Relaxed structures from a DFT study of CH3CH(CH3)NCHCNCH(CH3)CH3 adsorbed on Co/Si-terminated CoSi(100) precovered with 12.8 Si per nm²

They can include metastable forms and reference structures, such as a clean host or a free molecule. Learned potentials proposed many of the starting structures, and made any amorphous part.

A slab (C8Co64H15N2Si84), relaxed in rev-vdW-DF2 with the first 64 atoms held:
173
Lattice="12.4992 0 0 0 12.4992 0 0 0 27.5" pbc="T T F"
Co 0 2.219 6
Co 6.25 2.219 6
Co 3.125 5.344 6
Co 9.374 5.344 6
Co 0 8.469 6
Co 6.25 8.469 6
Co 3.125 11.594 6
Co 9.374 11.594 6
Si 0.983 0 6.055
Si 7.232 0 6.055
Si 4.107 3.125 6.055
Si 10.357 3.125 6.055
Si 0.983 6.25 6.055
Si 7.232 6.25 6.055
Si 4.107 9.374 6.055
Si 10.357 9.374 6.055
Si 4.687 0.58 6.874
Si 10.937 0.58 6.874
Co 2.468 1.562 6.929
Co 8.718 1.562 6.929
Si 1.562 3.704 6.874
Si 7.812 3.704 6.874
Co 5.593 4.687 6.929
Co 11.842 4.687 6.929
Si 4.687 6.829 6.874
Si 10.937 6.829 6.874
Co 2.468 7.812 6.929
Co 8.718 7.812 6.929
Si 1.562 9.954 6.874
Si 7.812 9.954 6.874
Co 5.593 10.937 6.929
Co 11.842 10.937 6.929
Co 4.687 2.468 8.21
Co 10.937 2.468 8.21
Co 1.562 5.593 8.21
Co 7.812 5.593 8.21
Co 4.687 8.718 8.21
Co 10.937 8.718 8.21
Co 1.562 11.842 8.21
Co 7.812 11.842 8.21
Si 0.58 1.562 8.264
Si 6.829 1.562 8.264
Si 3.704 4.687 8.264
Si 9.954 4.687 8.264
Si 0.58 7.812 8.264
Si 6.829 7.812 8.264
Si 3.704 10.937 8.264
Si 9.954 10.937 8.264
Co 5.344 0 9.138
Co 11.594 0 9.138
Si 3.125 0.983 9.084
Si 9.374 0.983 9.084
Co 2.219 3.125 9.138
Co 8.469 3.125 9.138
Si 0 4.107 9.084
Si 6.25 4.107 9.084
Co 5.344 6.25 9.138
Co 11.594 6.25 9.138
Si 3.125 7.232 9.084
Si 9.374 7.232 9.084
Co 2.219 9.374 9.138
Co 8.469 9.374 9.138
Si 0 10.357 9.084
Si 6.25 10.357 9.084
Co 0.021 2.218 10.421
Co 6.251 2.222 10.413
Co 3.124 5.334 10.435
Co 9.393 5.344 10.428
Co 0.015 8.459 10.417
Co 6.247 8.462 10.414
Co 3.117 11.577 10.426
Co 9.382 11.601 10.437
Si 7.238 -0.001 10.493
Si 4.1 3.145 10.479
Si 10.37 3.149 10.483
Si 0.98 6.228 10.509
Si 7.242 6.241 10.482
Si 4.098 9.386 10.478
Si 10.365 9.394 10.471
Si 0.983 12.485 10.496
Si 4.687 0.555 11.264
Si 10.963 0.577 11.291
Co 2.465 1.539 11.336
Co 8.727 1.582 11.32
Si 1.584 3.69 11.313
Si 7.805 3.72 11.287
Si 4.69 6.813 11.276
Si 10.952 6.817 11.303
Co 8.729 7.822 11.308
Si 1.568 9.941 11.302
Si 7.796 9.98 11.281
Co 5.6 10.934 11.35
Co 5.598 4.699 11.364
Co 11.846 4.699 11.399
Co 2.463 7.783 11.352
Co 11.84 10.956 11.359
Co 4.695 2.416 12.575
Co 10.956 2.449 12.598
Co 7.851 5.57 12.642
Co 4.688 8.68 12.6
Co 10.936 8.706 12.585
Si 6.847 1.597 12.69
Co 1.554 5.531 12.718
Si 0.566 7.821 12.749
Si 6.847 7.783 12.685
Co 1.552 11.797 12.688
Co 7.878 11.877 12.698
Si 0.588 1.565 12.761
Si 3.72 10.905 12.828
Si 9.993 10.908 12.837
Si 3.745 4.66 12.873
Si 9.987 4.685 12.851
Si 3.153 0.837 13.449
Si 9.444 0.946 13.403
Si 9.376 7.238 13.448
Co 8.388 9.36 13.446
Co 2.245 3.025 13.524
Si 3.156 7.092 13.459
Co 2.163 9.299 13.524
Si 12.449 10.21 13.516
Si 6.209 10.263 13.533
Co 5.375 12.496 13.516
Co 8.377 3.125 13.555
Si 12.48 3.947 13.56
Si 6.17 4.014 13.584
Co 5.397 6.242 13.564
Co 11.583 6.302 13.73
Co 11.61 12.461 13.728
Si 4.919 1.907 14.901
Si 4.91 8.214 14.895
Si 1.163 6.218 14.959
Si 1.186 12.415 14.958
Si 7.077 12.445 14.983
Si 8.296 4.739 15.165
Si 8.504 10.587 15.341
Si 8.387 1.882 15.459
Si 6.747 6.6 15.473
Si 10.724 1.112 15.636
Si 1.544 3.86 15.55
Si 10.566 5.276 15.647
Si 10.877 7.614 15.577
Si 8.5 8.232 15.568
Si 1.4 10.061 15.572
Si 10.776 11.264 15.639
Si 2.616 1.77 15.707
Si 2.625 8.061 15.687
Si 11.779 3.286 15.863
Si 11.905 9.471 16.708
C 7.552 4.01 16.758
N 7.926 2.697 16.967
N 6.341 6.055 17.148
C 6.742 4.806 17.547
H 5.387 7.832 17.594
H 5.83 1.112 17.737
H 3.717 5.961 17.745
H 8.296 0.974 18.02
C 5.64 6.906 18.136
C 7.79 1.936 18.226
H 6.376 4.476 18.522
C 6.334 1.61 18.579
C 4.332 6.264 18.606
H 5.75 2.505 18.835
H 7.486 7.751 18.923
H 9.599 2.791 19.076
H 4.514 5.376 19.231
H 3.755 6.982 19.206
C 6.565 7.278 19.297
H 6.309 0.931 19.445
C 8.553 2.613 19.366
H 8.108 3.58 19.641
H 6.847 6.39 19.884
H 6.06 7.984 19.973
H 8.543 1.969 20.258

A slab (C8Co64H15N2Si84), relaxed in rev-vdW-DF2 with the first 64 atoms held:
173
Lattice="12.4992 0 0 0 12.4992 0 0 0 27.5" pbc="T T F"
Co 0 2.219 6
Co 6.25 2.219 6
Co 3.125 5.344 6
Co 9.374 5.344 6
Co 0 8.469 6
Co 6.25 8.469 6
Co 3.125 11.594 6
Co 9.374 11.594 6
Si 0.983 0 6.055
Si 7.232 0 6.055
Si 4.107 3.125 6.055
Si 10.357 3.125 6.055
Si 0.983 6.25 6.055
Si 7.232 6.25 6.055
Si 4.107 9.374 6.055
Si 10.357 9.374 6.055
Si 4.687 0.58 6.874
Si 10.937 0.58 6.874
Co 2.468 1.562 6.929
Co 8.718 1.562 6.929
Si 1.562 3.704 6.874
Si 7.812 3.704 6.874
Co 5.593 4.687 6.929
Co 11.842 4.687 6.929
Si 4.687 6.829 6.874
Si 10.937 6.829 6.874
Co 2.468 7.812 6.929
Co 8.718 7.812 6.929
Si 1.562 9.954 6.874
Si 7.812 9.954 6.874
Co 5.593 10.937 6.929
Co 11.842 10.937 6.929
Co 4.687 2.468 8.21
Co 10.937 2.468 8.21
Co 1.562 5.593 8.21
Co 7.812 5.593 8.21
Co 4.687 8.718 8.21
Co 10.937 8.718 8.21
Co 1.562 11.842 8.21
Co 7.812 11.842 8.21
Si 0.58 1.562 8.264
Si 6.829 1.562 8.264
Si 3.704 4.687 8.264
Si 9.954 4.687 8.264
Si 0.58 7.812 8.264
Si 6.829 7.812 8.264
Si 3.704 10.937 8.264
Si 9.954 10.937 8.264
Co 5.344 0 9.138
Co 11.594 0 9.138
Si 3.125 0.983 9.084
Si 9.374 0.983 9.084
Co 2.219 3.125 9.138
Co 8.469 3.125 9.138
Si 0 4.107 9.084
Si 6.25 4.107 9.084
Co 5.344 6.25 9.138
Co 11.594 6.25 9.138
Si 3.125 7.232 9.084
Si 9.374 7.232 9.084
Co 2.219 9.374 9.138
Co 8.469 9.374 9.138
Si 0 10.357 9.084
Si 6.25 10.357 9.084
Co 0.013 2.215 10.422
Co 6.242 2.217 10.404
Co 3.121 5.33 10.43
Co 9.386 5.345 10.438
Co 0.024 8.47 10.423
Co 6.255 8.468 10.407
Co 3.117 11.584 10.433
Co 9.391 11.597 10.438
Si 4.097 3.142 10.476
Si 10.366 3.145 10.475
Si 0.985 6.242 10.499
Si 7.242 6.244 10.491
Si 4.101 9.388 10.471
Si 10.369 9.399 10.494
Si 0.974 12.477 10.514
Si 7.244 12.49 10.487
Si 4.684 0.565 11.263
Si 10.947 0.575 11.317
Co 8.73 1.576 11.307
Si 1.573 3.705 11.297
Si 7.8 3.733 11.276
Si 4.694 6.801 11.269
Si 10.945 6.835 11.283
Co 2.473 7.783 11.342
Co 8.736 7.816 11.314
Si 1.585 9.933 11.311
Si 7.815 9.98 11.28
Co 5.603 10.94 11.341
Co 2.451 1.546 11.358
Co 5.6 4.688 11.351
Co 11.839 4.726 11.363
Co 11.836 10.944 11.42
Si 6.834 1.591 12.64
Co 4.675 2.431 12.593
Co 10.951 2.488 12.6
Co 4.704 8.664 12.569
Co 10.969 8.659 12.601
Si 0.561 1.566 12.75
Co 1.578 5.563 12.698
Co 7.882 5.609 12.693
Si 6.854 7.834 12.659
Co 1.56 11.775 12.714
Co 7.864 11.857 12.687
Si 3.742 4.66 12.844
Si 9.99 4.691 12.82
Si 0.591 7.795 12.785
Si 3.747 10.905 12.825
Si 9.992 10.943 12.889
Co 5.391 0.005 13.514
Si 3.159 0.843 13.456
Si 9.373 1.01 13.457
Co 2.167 3.056 13.54
Co 8.373 3.123 13.461
Si 0.002 3.993 13.46
Si 6.198 4.011 13.542
Si 3.185 7.089 13.472
Si 9.397 7.229 13.486
Co 2.282 9.264 13.506
Co 8.398 9.368 13.466
Si 6.197 10.25 13.524
Co 5.417 6.258 13.553
Si 0.012 10.173 13.555
Co 11.565 0.05 13.724
Co 11.601 6.223 13.925
Si 1.163 0.034 14.938
Si 4.986 1.877 14.919
Si 4.968 8.172 14.919
Si 7.094 0.042 14.965
Si 1.202 6.209 14.977
Si 7.18 6.293 14.973
Si 8.517 4.331 15.337
Si 8.423 10.615 15.323
Si 1.735 10.223 15.494
Si 10.759 1.186 15.606
Si 8.451 1.942 15.588
Si 1.576 3.846 15.601
Si 10.837 4.824 15.593
Si 8.531 8.222 15.596
Si 2.686 1.792 15.698
Si 10.911 7.601 15.691
Si 2.657 8.053 15.715
Si 10.613 11.428 15.682
Si 12.003 9.653 15.875
Si 12.012 2.962 16.38
C 11.167 5.544 17.323
N 11.102 6.912 17.339
N 11.715 3.341 18.104
H 12.365 0.615 18.155
H 10.927 8.782 18.17
C 11.408 4.662 18.361
C 11.083 7.753 18.548
H 9.901 1.271 18.579
H 0.741 8.025 18.577
H 1.169 1.615 18.858
H 8.954 7.47 18.88
C 0.148 1.238 19.02
C 11.659 2.383 19.223
C 12.434 7.744 19.271
C 10.23 1.876 19.439
H 11.428 4.953 19.416
C 9.891 7.434 19.455
H 9.528 2.716 19.552
H 0.174 6.756 19.688
H 0.151 0.587 19.906
H 9.97 6.44 19.916
H 11.967 2.951 20.121
H 12.42 8.469 20.099
H 10.175 1.25 20.342
H 9.83 8.177 20.263

A slab (C8Co64H15N2Si84), relaxed in rev-vdW-DF2 with the first 64 atoms held:
173
Lattice="12.4992 0 0 0 12.4992 0 0 0 27.5" pbc="T T F"
Co 0 2.219 6
Co 6.25 2.219 6
Co 3.125 5.344 6
Co 9.374 5.344 6
Co 0 8.469 6
Co 6.25 8.469 6
Co 3.125 11.594 6
Co 9.374 11.594 6
Si 0.983 0 6.055
Si 7.232 0 6.055
Si 4.107 3.125 6.055
Si 10.357 3.125 6.055
Si 0.983 6.25 6.055
Si 7.232 6.25 6.055
Si 4.107 9.374 6.055
Si 10.357 9.374 6.055
Si 4.687 0.58 6.874
Si 10.937 0.58 6.874
Co 2.468 1.562 6.929
Co 8.718 1.562 6.929
Si 1.562 3.704 6.874
Si 7.812 3.704 6.874
Co 5.593 4.687 6.929
Co 11.842 4.687 6.929
Si 4.687 6.829 6.874
Si 10.937 6.829 6.874
Co 2.468 7.812 6.929
Co 8.718 7.812 6.929
Si 1.562 9.954 6.874
Si 7.812 9.954 6.874
Co 5.593 10.937 6.929
Co 11.842 10.937 6.929
Co 4.687 2.468 8.21
Co 10.937 2.468 8.21
Co 1.562 5.593 8.21
Co 7.812 5.593 8.21
Co 4.687 8.718 8.21
Co 10.937 8.718 8.21
Co 1.562 11.842 8.21
Co 7.812 11.842 8.21
Si 0.58 1.562 8.264
Si 6.829 1.562 8.264
Si 3.704 4.687 8.264
Si 9.954 4.687 8.264
Si 0.58 7.812 8.264
Si 6.829 7.812 8.264
Si 3.704 10.937 8.264
Si 9.954 10.937 8.264
Co 5.344 0 9.138
Co 11.594 0 9.138
Si 3.125 0.983 9.084
Si 9.374 0.983 9.084
Co 2.219 3.125 9.138
Co 8.469 3.125 9.138
Si 0 4.107 9.084
Si 6.25 4.107 9.084
Co 5.344 6.25 9.138
Co 11.594 6.25 9.138
Si 3.125 7.232 9.084
Si 9.374 7.232 9.084
Co 2.219 9.374 9.138
Co 8.469 9.374 9.138
Si 0 10.357 9.084
Si 6.25 10.357 9.084
Co 0.022 2.22 10.422
Co 6.261 2.223 10.418
Co 3.114 5.333 10.431
Co 9.391 5.343 10.433
Co 0.013 8.455 10.422
Co 6.236 8.47 10.402
Co 3.125 11.58 10.432
Co 9.403 11.603 10.419
Si 7.244 0.011 10.476
Si 4.104 3.139 10.477
Si 10.368 3.154 10.495
Si 0.971 6.223 10.518
Si 7.242 6.239 10.475
Si 4.093 9.392 10.486
Si 10.37 9.387 10.472
Si 0.99 12.483 10.498
Si 4.697 0.559 11.272
Si 10.976 0.579 11.283
Co 2.474 1.533 11.342
Co 8.728 1.592 11.326
Si 1.582 3.685 11.317
Si 7.806 3.715 11.317
Co 5.593 4.691 11.348
Si 4.679 6.82 11.268
Si 10.946 6.807 11.317
Co 8.729 7.823 11.303
Si 1.57 9.94 11.307
Si 7.803 9.979 11.251
Co 11.833 4.693 11.426
Co 2.455 7.785 11.351
Co 5.593 10.952 11.36
Co 11.852 10.952 11.359
Co 4.716 2.412 12.579
Co 10.96 2.436 12.611
Co 7.847 5.606 12.632
Si 6.83 7.85 12.627
Co 4.684 8.695 12.613
Co 10.927 8.699 12.596
Co 7.877 11.84 12.605
Si 6.868 1.549 12.737
Co 1.557 5.526 12.723
Co 1.564 11.793 12.696
Si 0.597 1.56 12.764
Si 3.748 4.655 12.846
Si 0.559 7.812 12.764
Si 9.992 10.914 12.805
Si 9.97 4.678 12.924
Si 3.734 10.906 12.87
Si 9.45 0.908 13.371
Co 8.382 9.38 13.43
Si 3.171 0.832 13.46
Co 2.262 3.019 13.519
Co 5.398 6.258 13.506
Si 3.151 7.097 13.455
Si 9.347 7.236 13.467
Co 2.167 9.292 13.533
Si 12.445 10.206 13.523
Si 6.224 10.292 13.53
Co 8.365 3.124 13.623
Si 12.486 3.931 13.575
Si 6.208 4.032 13.558
Co 5.404 12.48 13.584
Co 11.613 12.456 13.724
Co 11.572 6.288 13.755
Si 4.92 1.954 14.889
Si 7.173 6.369 14.9
Si 4.955 8.083 14.935
Si 1.153 6.199 14.959
Si 1.188 12.41 14.966
Si 8.438 10.693 15.227
Si 8.331 1.682 15.384
Si 1.564 3.846 15.544
Si 8.371 4.446 15.535
Si 6.78 12.399 15.454
Si 10.732 1.119 15.625
Si 10.845 7.617 15.571
Si 8.481 8.277 15.581
Si 1.4 10.049 15.574
Si 10.746 11.27 15.63
Si 2.637 1.761 15.72
Si 10.605 5.254 15.694
Si 2.619 8.028 15.685
Si 11.818 3.268 15.905
Si 11.885 9.475 16.684
H 5.079 10.384 16.723
C 7.589 2.372 16.952
H 3.91 11.697 17.045
N 7.808 3.723 17.105
N 6.414 0.266 17.222
H 5.641 5.565 17.201
C 4.664 11.04 17.507
H 5.167 3.907 17.631
C 6.755 1.521 17.672
H 8.014 6.422 17.787
C 5.729 4.788 17.977
H 7.261 10.273 18.131
C 7.2 4.447 18.243
H 4.162 10.394 18.243
C 5.763 11.853 18.182
H 6.29 1.826 18.618
C 8.024 5.679 18.601
H 9.07 5.411 18.809
H 5.253 5.166 18.895
C 6.802 10.956 18.863
H 5.296 12.495 18.953
H 7.252 3.751 19.1
H 7.6 11.558 19.321
H 7.603 6.164 19.494
H 6.327 10.348 19.648

A slab (C8Co64H15N2Si84), relaxed in rev-vdW-DF2 with the first 64 atoms held:
173
Lattice="12.4992 0 0 0 12.4992 0 0 0 27.5" pbc="T T F"
Co 0 2.219 6
Co 6.25 2.219 6
Co 3.125 5.344 6
Co 9.374 5.344 6
Co 0 8.469 6
Co 6.25 8.469 6
Co 3.125 11.594 6
Co 9.374 11.594 6
Si 0.983 0 6.055
Si 7.232 0 6.055
Si 4.107 3.125 6.055
Si 10.357 3.125 6.055
Si 0.983 6.25 6.055
Si 7.232 6.25 6.055
Si 4.107 9.374 6.055
Si 10.357 9.374 6.055
Si 4.687 0.58 6.874
Si 10.937 0.58 6.874
Co 2.468 1.562 6.929
Co 8.718 1.562 6.929
Si 1.562 3.704 6.874
Si 7.812 3.704 6.874
Co 5.593 4.687 6.929
Co 11.842 4.687 6.929
Si 4.687 6.829 6.874
Si 10.937 6.829 6.874
Co 2.468 7.812 6.929
Co 8.718 7.812 6.929
Si 1.562 9.954 6.874
Si 7.812 9.954 6.874
Co 5.593 10.937 6.929
Co 11.842 10.937 6.929
Co 4.687 2.468 8.21
Co 10.937 2.468 8.21
Co 1.562 5.593 8.21
Co 7.812 5.593 8.21
Co 4.687 8.718 8.21
Co 10.937 8.718 8.21
Co 1.562 11.842 8.21
Co 7.812 11.842 8.21
Si 0.58 1.562 8.264
Si 6.829 1.562 8.264
Si 3.704 4.687 8.264
Si 9.954 4.687 8.264
Si 0.58 7.812 8.264
Si 6.829 7.812 8.264
Si 3.704 10.937 8.264
Si 9.954 10.937 8.264
Co 5.344 0 9.138
Co 11.594 0 9.138
Si 3.125 0.983 9.084
Si 9.374 0.983 9.084
Co 2.219 3.125 9.138
Co 8.469 3.125 9.138
Si 0 4.107 9.084
Si 6.25 4.107 9.084
Co 5.344 6.25 9.138
Co 11.594 6.25 9.138
Si 3.125 7.232 9.084
Si 9.374 7.232 9.084
Co 2.219 9.374 9.138
Co 8.469 9.374 9.138
Si 0 10.357 9.084
Si 6.25 10.357 9.084
Co 0.023 2.219 10.423
Co 6.254 2.219 10.407
Co 3.12 5.335 10.431
Co 9.389 5.348 10.436
Co 0.012 8.466 10.423
Co 6.243 8.467 10.405
Co 3.12 11.58 10.431
Co 9.387 11.595 10.44
Si 4.102 3.138 10.47
Si 10.367 3.147 10.495
Si 0.977 6.231 10.508
Si 7.244 6.241 10.486
Si 4.097 9.392 10.477
Si 10.365 9.396 10.477
Si 0.984 12.491 10.502
Si 7.242 12.494 10.492
Si 4.693 0.551 11.269
Si 10.944 0.587 11.282
Co 2.471 1.533 11.343
Co 8.737 1.564 11.316
Si 1.59 3.682 11.305
Si 7.815 3.728 11.281
Co 5.603 4.69 11.34
Si 4.686 6.816 11.263
Si 10.946 6.826 11.315
Co 8.73 7.826 11.306
Si 1.571 9.957 11.299
Si 7.801 9.984 11.277
Co 11.834 4.697 11.41
Co 2.452 7.798 11.357
Co 5.599 10.938 11.352
Co 11.838 10.976 11.366
Co 4.703 2.414 12.566
Co 10.973 2.405 12.607
Si 6.835 7.841 12.64
Co 4.677 8.683 12.596
Co 10.951 8.737 12.604
Si 6.855 1.583 12.66
Co 1.569 5.531 12.698
Co 7.862 5.606 12.685
Co 1.573 11.813 12.706
Co 7.883 11.86 12.695
Si 0.592 1.536 12.793
Si 3.75 4.656 12.824
Si 0.561 7.816 12.75
Si 3.74 10.908 12.845
Si 9.993 10.945 12.828
Si 9.991 4.693 12.887
Si 3.184 0.839 13.471
Si 9.401 0.981 13.494
Co 2.284 3.015 13.505
Co 8.398 3.119 13.467
Si 0.03 3.931 13.507
Si 6.197 4 13.524
Co 5.391 6.254 13.51
Si 3.16 7.094 13.454
Si 9.37 7.256 13.452
Co 2.164 9.305 13.542
Co 8.374 9.372 13.462
Si 12.497 10.246 13.468
Si 6.199 10.262 13.542
Co 5.413 0.01 13.554
Co 11.568 6.293 13.72
Co 11.596 12.476 13.962
Si 4.969 1.932 14.916
Si 1.162 6.265 14.93
Si 4.983 8.118 14.924
Si 7.173 0.037 14.974
Si 7.09 6.295 14.966
Si 1.203 12.46 14.991
Si 8.418 4.372 15.322
Si 8.519 10.578 15.339
Si 1.702 3.95 15.506
Si 8.504 1.976 15.592
Si 10.772 7.44 15.584
Si 8.457 8.188 15.587
Si 1.587 10.095 15.606
Si 10.845 11.057 15.604
Si 2.66 1.806 15.716
Si 10.605 5.185 15.702
Si 2.68 8.03 15.694
Si 10.855 1.324 15.783
Si 11.957 3.372 15.76
Si 12.03 9.195 16.385
C 11.151 11.747 17.342
N 11.048 0.619 17.429
H 12.346 6.809 18.128
N 11.71 9.541 18.107
H 10.407 3.281 18.192
C 11.369 10.853 18.372
H 12.145 2.946 18.485
H 9.882 7.466 18.534
H 8.681 1.476 18.666
C 10.837 1.218 18.762
C 11.12 2.714 18.811
H 1.147 7.796 18.854
C 0.123 7.421 19.002
C 11.636 8.566 19.21
H 9.181 12.346 19.181
C 9.418 0.918 19.263
H 11.566 0.725 19.433
C 10.203 8.06 19.404
H 11.344 11.128 19.433
H 9.502 8.9 19.522
H 11.008 3.07 19.847
H 0.116 6.759 19.881
H 11.936 9.12 20.12
H 9.308 1.219 20.316
H 10.139 7.423 20.299
